Formula, Space group, Method, Result
K3Na2PuO6, C2/m, r2SCAN meta-GGA, magnitude of the Pu spin magnetic moment with spin-orbit coupling 1.11 μB; spin contribution to the total magnetic moment with SOC 0.97 μB per formula unit
ScNiRuSn, F-43m, r2SCAN meta-GGA, magnitude of the Ni spin magnetic moment with spin-orbit coupling 0.56 μB; magnitude of the Ru spin magnetic moment with spin-orbit coupling 0.47 μB; spin contribution to the total magnetic moment with SOC 0.98 μB per formula unit